Computed values

| compound | symmetry | case | theory | result |
|---|---|---|---|---|
| potassium copper gold iodide K2CuAuI6 | I4/mmm | Mössbauer hyperfine parameters of 197Au | r²SCAN+rVV10 | Au quadrupole splitting 0.84 mm/s; gold electric field gradient (Vzz) 7.91 ×10²¹ V/m²; asymmetry parameter η of the Au EFG tensor 0.00 |
| niobium gold carbide Nb3AuC2 | P63/mmc | Mössbauer hyperfine parameters of 197Au | r²SCAN | Au quadrupole splitting -3.24 mm/s; gold electric field gradient (Vzz) -30.5 ×10²¹ V/m²; asymmetry parameter η of the Au EFG tensor 0.00 |
| Y3Au2Si4 | C2/m | 197Au Mössbauer spectrum | r²SCAN | Au quadrupole splitting 2.37 mm/s; gold electric field gradient (Vzz) 22.2 ×10²¹ V/m²; asymmetry parameter η of the Au EFG tensor 0.19 |
| intermetallic Ce3Au3Bi4 | I-43d | Mössbauer hyperfine parameters of 197Au | r²SCAN+rVV10 | Au quadrupole splitting -0.26 mm/s; gold electric field gradient (Vzz) -2.46 ×10²¹ V/m²; asymmetry parameter η of the Au EFG tensor 0.15 |
| cesium gold phosphide Cs5AuP2 | P63/mmc | Mössbauer hyperfine parameters of 197Au | r²SCAN+rVV10 | Au quadrupole splitting -6.74 mm/s; gold electric field gradient (Vzz) -63.5 ×10²¹ V/m²; asymmetry parameter η of the Au EFG tensor 0.00 |
| intermetallic La4MgIr | F-43m | Mössbauer hyperfine parameters of 193Ir | r²SCAN | Ir quadrupole splitting 4.31 mm/s; iridium electric field gradient (Vzz) 27.9 ×10²¹ V/m²; asymmetry parameter η of the Ir EFG tensor 0.00 |
| gold indium zirconium sulfide AuInZrS3 | Cmcm | Mössbauer hyperfine parameters of 197Au | r²SCAN | Au quadrupole splitting -3.01 mm/s; gold electric field gradient (Vzz) -27.5 ×10²¹ V/m²; asymmetry parameter η of the Au EFG tensor 0.44 |
| intermetallic La4IrPtAu2 | P2/m | Mössbauer hyperfine parameters of 193Ir | r²SCAN | Ir quadrupole splitting -0.92 mm/s; iridium electric field gradient (Vzz) -5.92 ×10²¹ V/m²; asymmetry parameter η of the Ir EFG tensor 0.27 |
| intermetallic Ca5Pd4Au | P4/mmm | Mössbauer hyperfine parameters of 197Au | r²SCAN | Au quadrupole splitting -0.07 mm/s |
| intermetallic Au2PdSn | P4/mmm | Mössbauer hyperfine parameters of 197Au | r²SCAN | Au quadrupole splitting -1.29 mm/s; gold electric field gradient (Vzz) -12.2 ×10²¹ V/m²; asymmetry parameter η of the Au EFG tensor 0.01 |
| PdAuS2 | R-3m | 197Au Mössbauer spectrum | r²SCAN | Au quadrupole splitting -4.71 mm/s; gold electric field gradient (Vzz) -44.4 ×10²¹ V/m²; asymmetry parameter η of the Au EFG tensor 0.00 |
| yttrium gold telluride Y4AuTe | Pnma | Mössbauer hyperfine parameters of 197Au | r²SCAN | Au quadrupole splitting -2.21 mm/s; gold electric field gradient (Vzz) -19.1 ×10²¹ V/m²; asymmetry parameter η of the Au EFG tensor 0.76 |
| intermetallic SrPdAuGa2 | P4/nmm | Mössbauer hyperfine parameters of 197Au | r²SCAN | Au quadrupole splitting 0.85 mm/s; gold electric field gradient (Vzz) 8.00 ×10²¹ V/m²; asymmetry parameter η of the Au EFG tensor 0.00 |
| intermetallic La5Au2Ga | I4/mcm | Mössbauer hyperfine parameters of 197Au | r²SCAN | Au quadrupole splitting -1.26 mm/s; gold electric field gradient (Vzz) -10.5 ×10²¹ V/m²; asymmetry parameter η of the Au EFG tensor 0.93 |
| intermetallic YAuZn2Al | Imm2 | Mössbauer hyperfine parameters of 197Au | r²SCAN | Au quadrupole splitting -0.71 mm/s; gold electric field gradient (Vzz) -6.21 ×10²¹ V/m²; asymmetry parameter η of the Au EFG tensor 0.73 |
| intermetallic YAu3 | P63/mmc | Mössbauer hyperfine parameters of 197Au | r²SCAN | Au quadrupole splitting -0.99 mm/s; gold electric field gradient (Vzz) -8.88 ×10²¹ V/m²; asymmetry parameter η of the Au EFG tensor 0.53 |
| IrSbS | Pbca | 193Ir Mössbauer spectrum | r²SCAN | Ir quadrupole splitting -1.07 mm/s; iridium electric field gradient (Vzz) -6.88 ×10²¹ V/m²; asymmetry parameter η of the Ir EFG tensor 0.23 |
| magnesium iridium aluminum germanide Mg3IrAl3Ge2 | P-62m | Mössbauer hyperfine parameters of 193Ir | r²SCAN | Ir quadrupole splitting 1.44 mm/s; iridium electric field gradient (Vzz) 9.36 ×10²¹ V/m²; asymmetry parameter η of the Ir EFG tensor 0.00 |
| intermetallic Mn3Pt12Au | P4/mmm | Mössbauer hyperfine parameters of 197Au | r²SCAN | Au quadrupole splitting 0.39 mm/s; gold electric field gradient (Vzz) 3.71 ×10²¹ V/m²; asymmetry parameter η of the Au EFG tensor 0.00 |
| intermetallic YIrSn | Pnma | Mössbauer hyperfine parameters of 193Ir | r²SCAN | Ir quadrupole splitting 4.07 mm/s; iridium electric field gradient (Vzz) 25.5 ×10²¹ V/m²; asymmetry parameter η of the Ir EFG tensor 0.45 |
| Sr8Ag3Au2 | Cmmm | 197Au Mössbauer spectrum | r²SCAN | Au quadrupole splitting -0.24 mm/s; gold electric field gradient (Vzz) -2.19 ×10²¹ V/m²; asymmetry parameter η of the Au EFG tensor 0.47 |
| zinc gold fluoride ZnAu2F8 | C2/m | Mössbauer hyperfine parameters of 197Au | r²SCAN+rVV10 | Au quadrupole splitting -3.30 mm/s; gold electric field gradient (Vzz) -31.1 ×10²¹ V/m²; asymmetry parameter η of the Au EFG tensor 0.04 |
| intermetallic Ca5Au2Sn | I4/mcm | Mössbauer hyperfine parameters of 197Au | r²SCAN | Au quadrupole splitting -1.31 mm/s; gold electric field gradient (Vzz) -12.3 ×10²¹ V/m²; asymmetry parameter η of the Au EFG tensor 0.22 |
| lithium strontium gold sulfide LiSrAuS2 | P2/c | Mössbauer hyperfine parameters of 197Au | r²SCAN | Au quadrupole splitting -6.05 mm/s; gold electric field gradient (Vzz) -57.0 ×10²¹ V/m²; asymmetry parameter η of the Au EFG tensor 0.04 |
| intermetallic Zr3Ni2AuAl3 | P-62m | Mössbauer hyperfine parameters of 197Au | r²SCAN | Au quadrupole splitting -1.20 mm/s; gold electric field gradient (Vzz) -11.3 ×10²¹ V/m²; asymmetry parameter η of the Au EFG tensor 0.00 |
| intermetallic Y2PdAuGa4 | Amm2 | Mössbauer hyperfine parameters of 197Au | r²SCAN | Au quadrupole splitting 0.88 mm/s; gold electric field gradient (Vzz) 8.11 ×10²¹ V/m²; asymmetry parameter η of the Au EFG tensor 0.35 |
| potassium gold bromide K2AuBr7 | I4/mmm | Mössbauer hyperfine parameters of 197Au | r²SCAN+rVV10 | Au quadrupole splitting 0.58 mm/s; gold electric field gradient (Vzz) 5.47 ×10²¹ V/m²; asymmetry parameter η of the Au EFG tensor 0.00 |
| Hf2RhAu | C2/m | 197Au Mössbauer spectrum | r²SCAN | Au quadrupole splitting 3.49 mm/s; gold electric field gradient (Vzz) 32.1 ×10²¹ V/m²; asymmetry parameter η of the Au EFG tensor 0.38 |
| rubidium gold scandium telluride RbAuScTe3 | P21/m | Mössbauer hyperfine parameters of 197Au | r²SCAN+rVV10 | Au quadrupole splitting -1.30 mm/s; gold electric field gradient (Vzz) -12.2 ×10²¹ V/m²; asymmetry parameter η of the Au EFG tensor 0.13 |